DFT results

| compound | symmetry | case | functional | result |
|---|---|---|---|---|
| HfNi₂Sb | P6₃/mmc | (101̄0) surface plane, spin polarization neglected | r2SCAN+rVV10 | surface energy 2.04 J/m2 |
| BiAgO₂ | P2₁/m | - | optB86b-vdW | energy of formation -0.87 eV/atom |